Computed values

Formula	Symmetry	Method	Remark	Result
SrAg5	P6/mmm	DFT-PBEsol	not checked against measurements	total EPC strength λ 0.237; electron–phonon transport coupling parameter λtr for current along a 0.223; transport electron-phonon coupling strength λtr for current along c 0.242; logarithmic average phonon frequency ω_log 8.94 meV
formation of cyclo[C(CHCH)CHCHCHCHCH]* and H* from cyclo[C(CHCH2)CHCHCHCHCH]* on the Mo(110) facet	-	rev-vdW-DF2	-	breaking C-H bond distance at the TS 1.67 Å; imaginary frequency of the transition state (magnitude, rigid slab) 888 cm^-1; net Bader charge of the adsorbate at the transition state -1.63 e; ZPE difference between transition state and initial state -0.15 eV